First-principles data

Crystal & Symmetry & Case & Theory & Remark & Result \\
\hline
AgAuSn & I4/mmm, no. 139 & uniaxial [110] strain of -3% & PBEsol & - & electronic DOS in a window of about ±0.2 eV centered on the Fermi energy 0.345 states/eV per atom; tension-positive uniaxial stress -3.069 GPa \\
Fe₂MnNi₃ & Pmmm, no. 47 & biaxial ε∥ = -3.6%, (100) plane & PBE & - & electronic DOS in a window of about ±0.2 eV centered on the Fermi energy 1.017 states/eV per atom; spin polarisation of the electronic states near the Fermi level 23.43 %; max. atomic spin moment ms 2.338 μB \\
GeO₂Zn & P-4m2, no. 115 & with the lattice vectors of CdZnO₂ & revTPSS & doubtful & electronic DOS in a window of about ±0.2 eV centered on the Fermi energy 0.029 states/eV per atom \\
CN₂TaV₂ & Amm2, no. 38 & with the lattice vectors of TaW₂CN₂ & PBE & - & electronic DOS in a window of about ±0.2 eV centered on the Fermi energy 0.697 states/eV per atom \\